Formula; System; Functional; Remark; E_a (forward, from the last local minimum before the TS) [eV]; Reverse activation barrier from the local minimum immediately after the transition state [eV]
reaction CCHCHCHCC* → CCHCHCHC* + C* on RuAl(110); -; non-spin-polarized r2SCAN+rVV10//rev-vdW-DF2 in VASP; "the same calculation in rev-vdW-DF2 missed its lab check; these minima needn't be the lowest"; 0.402; 1.081
reaction SiH4* + F* → SiH3* + HF* on HfSi(210); -; non-spin-polarized r2SCAN+rVV10//rev-vdW-DF2 in VASP; "the same calculation in rev-vdW-DF2 missed its lab check; these minima needn't be the lowest"; 1.824; 0.111
surface reaction CH2CNH(a) → CH2CN(a) + H(a) over CoSi2(110); -; non-spin-polarized r2SCAN+rVV10//rev-vdW-DF2 in VASP; "the same calculation in rev-vdW-DF2 missed its lab check; these minima needn't be the lowest"; 1.344; 0.271
surface reaction AlH2(a) → AlH(a) + H(a) over Ni2Al3(10-11); -; non-spin-polarized r2SCAN+rVV10//rev-vdW-DF2 in VASP; "the same calculation in rev-vdW-DF2 missed its lab check; these minima needn't be the lowest"; 0.268; 0.235
transfer of CH3 from Al(acac)(CH3)* to the surface, forming Al(acac)* and CH3*, on Pt(111); acac: acetylacetonate; non-spin-polarized r2SCAN+rVV10//rev-vdW-DF2 in VASP; "the same calculation in rev-vdW-DF2 missed its lab check; these minima needn't be the lowest"; 0.141; 0.371
surface reaction Al(CH2CHCH2)Cl2(a) → Al(CH2CHCH2)Cl(a) + Cl(a) over NiAl(100); -; non-spin-polarized r2SCAN+rVV10//rev-vdW-DF2 in VASP; "the same calculation in rev-vdW-DF2 missed its lab check; these minima needn't be the lowest"; 0.027; 0.070
reaction Cu(Me-amd)* + H* → Cu* + HMe-amd* on θ-CuAl2(101); HMe-amd: N,N'-dimethylacetamidine, Me-amd: N,N'-dimethylacetamidinate; non-spin-polarized r2SCAN+rVV10//rev-vdW-DF2 in VASP; "the same calculation in rev-vdW-DF2 missed its lab check; these minima needn't be the lowest"; 1.134; 0.750